Computed values

Formula, Space group, Case, Theory, Remark, Result
InGa₅As₃Sb₃, P3m1, -, r2SCAN+D3(BJ)-ATM+SOC, doubtful: it includes the strain energy of another functional's geometry, ΔE_f -0.28 eV/atom
γ′-TiNi₃, -, -, PBEsol+DMFT, -, largest lasting magnetic moment of any d shell in the paramagnetic regime 0.110 μB; largest instantaneous d-shell magnetic moment 1.611 μB; quasiparticle mass enhancement factor m*/m_b 1.192
ordered AlSb₀.₅As₀.₅, P4/mmm, -, PET-OMat-S (machine-learned potential), doubtful: the cell and its end members may not have kept one structure, ΔH_mix relative to AlAs (Fm3̄m) and AlSb (Fm3̄m) 60.59 meV per atom
BeHgSn₂As₄, I4̄2m, -, LMBJ, -, calculated electronic band gap 0.35 eV
BaLaNO, R3m, -, r2SCAN meta-GGA, -, electron effective mass m* 0.67 m0
RbMgH2F, P4/mmm, +2.25% uniaxial strain along [110], DFT-LDA, -, V/N 12.9 Å³ per atom
TaFeIrZn, F-43m, -, DFT-LDA, -, V/N 13.3 Å³ per atom
LiMgTeI, R3m, -, DFT (PBEsol), without LO-TO splitting, ω_max(Γ) 327 cm-1
Al₃PAsSb, P3m1, -, HISS, -, electron effective mass m* 0.34 m0
CrNi₂PtN, P4/mmm, -, HSE06 hybrid DFT, -, density of electronic states g(E) within roughly 0.4 eV on either side of the Fermi level 0.347 states/eV per atom; degree of spin polarisation around E_F -0.33 %; maximum atom-resolved spin moment 2.617 μB
K₂MnCl₅Br, I4mm, -, DFT (PBEsol), without LO-TO splitting, ω_max(Γ) 346 cm-1
eta-AuSn4, Ccce, +1.6% uniaxial strain along [001], DFT (PBEsol), -, density of electronic states g(E) within roughly 0.2 eV on either side of the Fermi level 0.451 states/eV per atom; energy difference ΔE with respect to the unstrained lattice 1.133 meV per atom; stress along the uniaxial loading direction (positive for tension) 0.963 GPa
TaSc₂Ru₃, P4/mmm, lattice parameters set to TaTi₂Ru₃ values, r2SCAN meta-GGA, without LO-TO splitting, ω_max(Γ) 364 cm-1
ordered Mg₀.₅Zn₀.₅S₀.₆₂₅Se₀.₃₇₅, P3m1, -, DFT (PBEsol), -, reciprocal of the direction-averaged inverse hole effective mass 0.449 m0; Voigt–Reuss–Hill shear modulus 21.18 GPa; Hill-averaged Young's modulus 56.99 GPa; stiffness matrix element C11 93.50 GPa; stiffness matrix element C12 47.80 GPa
SrGa₃Al, I4mm, -, WC, -, density of electronic states g(E) within roughly 0.2 eV on either side of the Fermi level 0.229 states/eV per atom
TiWCAs, P6̄m2, -, PET-OMat-S (machine-learned potential), -, ΔE_f -0.48 eV/atom
GaAl₄BN₆, Cm, -, r2SCAN meta-GGA, -, electron effective mass m* 0.32 m0
CaMnSi₂O₆, R3̄, -1% uniaxial deformation along [112̄0], r2SCAN meta-GGA, -, magnetic moment per atom 0.50 Bohr magnetons per atom
ordered TiTa₀.₅Nb₁.₅, Cmmm, lattice parameters set to Ti₂TaMo₃ values, r2SCAN meta-GGA, -, wavenumber of the lowest-lying optical phonon at the Brillouin zone centre (negative if imaginary) 75.40 cm-1
Al3AsSb2, P3m1, at 0.5 GPa, HSE06 hybrid DFT, -, calculated minimum direct band gap 1.131 eV
Pt₇Ni, Fm3̄m, (001)-plane biaxial strain: +1%, optB88-vdW, doubtful, magnetic moment per atom 0.22 Bohr magnetons per atom
SrSnS2, Pm, -, DFT (PBEsol), -, V/N 25.6 Å³ per atom
Al₂NP, R3m, "-4.5% biaxial strain in (0001), no Poisson relaxation", HSE06 hybrid DFT, -, "energy difference ΔE with respect to the unstrained lattice 58.04 meV per atom; average in-plane normal stress (+ tensile, − compressive) -15.26 GPa"
ordered CdSe₀.₇₅Te₀.₂₅, R3̄m, -, HSE06 hybrid DFT, -, ΔE_f -0.54 eV/atom
HfNb2TaC4, Pmmm, -, r2SCAN-L, -, V/N 11.5 Å³ per atom
Sr₄SbTe₂Cl, I4/mmm, (100)-plane biaxial strain: +2.4%, TM, -, calculated minimum direct band gap 1.167 eV
Ti2GeSi3, Pmm2, -, r2SCAN+SOC, -, ΔE_f -0.31 eV/atom
Cu₂CdI₄, I4̄2m, -, HSE06 hybrid DFT, -, wavenumber of the lowest-lying optical phonon at the Brillouin zone centre (negative if imaginary) 44.86 cm-1
Li₂Pd₃Zn, P4/mmm, -, MACE-MPA-0 (machine-learned potential), -, V/N 13.9 Å³ per atom
Sn7C, Pmm2, -0.75% uniaxial strain along [001], HSE06 hybrid DFT, -, density of electronic states g(E) within roughly 0.2 eV on either side of the Fermi level 0.092 states/eV per atom; energy difference ΔE with respect to the unstrained lattice 0.312 meV per atom; stress along the uniaxial loading direction (positive for tension) -0.448 GPa
SrCa2NSb, P4/mmm, -, r2SCAN meta-GGA, -, calculated minimum direct band gap 0.551 eV
Li₂CdSnTe₄, I4̄, -, r2SCAN meta-GGA, -, V/N 33.4 Å³ per atom